formula; symmetry; system; theory; computed lowest direct bandgap [eV]
AuAsO4; I-4, no. 82; -; mBEEF; 2.574
RbAuS; Cmcm; on the lattice of KAuS; DD-RSH-CAM; 4.034